Computed values

crystal & space group & functional & V/N [Å³/atom] \\
\hline
CuAg$_{6}$S$_{4}$ & C2 & DFT-r2SCAN & 18.7 \\
Os$_{4}$Pr$_{3}$Ge$_{13}$ & Pm$\bar{3}$n & DFT-r2SCAN & 19.2 \\
Pt$_{3}$LaAs & I4mm & DFT-r2SCAN & 19.3 \\
RaUP$_{2}$O$_{8}$ & C2/c & r²SCAN+U & 13.7 \\
MoW$_{6}$V$_{5}$ & Immm & DFT-r2SCAN & 14.6 \\
Sn$_{3}$Pd$_{4}$ScSr$_{2}$ & P$\bar{4}$m2 & DFT-r2SCAN & 23.2 \\
Rb$_{2}$O$_{4}$Cl & P4$_{2}$/mnm & r²SCAN+rVV10 & 22.7 \\
C10H5N3O2 & Pna21 & r²SCAN+rVV10 & 10.4 \\
Fe5Pt & P4/mmm & DFT-r2SCAN & 12.5 \\
Mg$_{18}$Sr$_{5}$Si$_{13}$ & P$\bar{6}$2m & DFT-r2SCAN & 21.8 \\
AlNi$_{4}$La & P$\bar{6}$m2 & DFT-r2SCAN & 14.7 \\
Ca2Pd4Ga3Si & P-4m2 & DFT-r2SCAN & 18.4 \\
Ca8AlSn2 & Immm & DFT-r2SCAN & 31.7 \\
Pu$_{3}$KCs$_{4}$Cl$_{12}$ & Im$\bar{3}$m & r²SCAN+rVV10 & 35.1 \\
PaCa$_{2}$K$_{3}$Te$_{6}$ & C2/m & r²SCAN+rVV10 & 35.8 \\
Sn$_{2}$CdCe & P4/mmm & DFT-r2SCAN & 25.8 \\
Ga$_{7}$Ir$_{2}$Y$_{3}$ & Cmmm & DFT-r2SCAN & 19.3 \\
Np$_{2}$PH$_{2}$Se & P$\bar{3}$m1 & DFT-r2SCAN & 16.7 \\
CoCu$_{2}$Br$_{6}$ & Ibam & r²SCAN+U+rVV10 & 27.1 \\
Bi$_{2}$Co$_{2}$Zr$_{5}$ & Cmce & DFT-r2SCAN & 21.8 \\
RuY & Pm$\bar{3}$m & DFT-r2SCAN & 19.5 \\
PuHCl$_{5}$ & C2/c & r²SCAN+rVV10 & 25.6 \\
CrFe$_{4}$Li$_{3}$O$_{8}$ & C2/m & r²SCAN+U & 9.4 \\
VCoBr$_{6}$ & C2/m & r²SCAN+U+rVV10 & 27.6 \\